Computed values

formula  symmetry  method  volume [Å³ per atom]
InGaAl2P4  Cm  DFT (LDA)  21.1